DFT results

Q: What does DFT-r2SCAN give for YPt7Sn2P2 in I4/mmm?
A: The mean Bader atomic volume of yttrium is 11.9 Å³, the mean Bader atomic volume of platinum is 20.6 Å³, the mean Bader atomic volume of tin is 21.1 Å³ and the mean Bader atomic volume of phosphorus is 15.2 Å³.

Q: What does DFT-r2SCAN give for Fr2Mg3H8 in C2/m?
A: The energy offset between the first and second valence bands is 0.36 eV.

Task: estimate the DFT-r2SCAN result for intermetallic FeRhPdPt in I-4m2.
Answer: electronic density of states N(E_F) with SO coupling 0.53 per eV per atom

Q: What does DFT-r2SCAN give for Ag4SF3 in P2/c?
A: The absorption cross section per particle volume (C_abs/V) for a small sphere immersed in water, 400 to 700 nm is 11 μm²/μm³ and the absorption cross section per particle volume (C_abs/V) for a small sphere immersed in water, 700 to 1350 nm is 14 μm²/μm³.